hexagonal Mn$_3$Ni$_3$AsP$_2$ in #174 by SevenNet-l3i5 (machine-learned potential) (remark: not the ground state) => shear modulus (Hill average) 57.31 GPa, Young's modulus (Hill average) 153.9 GPa, elastic constant C11 237.9 GPa, elastic constant C12 128.2 GPa, elastic constant C13 128.3 GPa, elastic constant C33 220.4 GPa
Y2NF2Br in P-6m2, at 4.5 GPa by HSE06@PBE => calculated smallest direct gap 4.089 eV
monoclinic gold copper indium oxide AuCuIn$_2$O$_4$ in #12, -2.4% uniaxial strain parallel to [100] by PBEsol => electron effective mass 0.62 electron masses
tetragonal calcium cadmium oxide CaCdO$_2$ in #123 by MACE-MPA-0 (machine-learned potential) => lowest optical phonon at the zone centre (negative if imaginary) -170.9 cm⁻¹
rhombohedral yttrium aluminum oxide YAl$_3$O$_6$ in #146 by PBE => calculated smallest direct gap 4.933 eV
SiO2 in C2/c by PBEsol => electron effective mass 0.55 electron masses; vs experimental value: SiO2 (amorphous): electron mass 0.5 m_e (film, tunnelling effective mass, thermally grown thin oxide, Fowler-Nordheim tunnelling)
lead fluoride PbF$_2$, two-dimensional (2D) nanosheet by PBE => ionization energy 7.0 eV
RuAl5 in Amm2 by MACE-MPA-0 (machine-learned potential) => bulk modulus 112 GPa
rhombohedral Be$_3$MgS$_3$Se in #160 by PBEsol (remark: without LO-TO splitting) => highest zone-center phonon 620 cm⁻¹
CsTlTiCl6 in P3m1 by PBE => lowest optical phonon at the zone centre (negative if imaginary) 16.48 cm⁻¹
tetragonal lead tin titanium oxide Pb$_2$SnTiO$_6$ in #123 by PBEsol+U => calculated band gap 1.8 eV
rhenium telluride ReTe$_2$, two-dimensional (2D) nanosheet by PBEsol (remark: doubtful) => density of states within about 0.2 eV of the Fermi level 0.702 states/eV per atom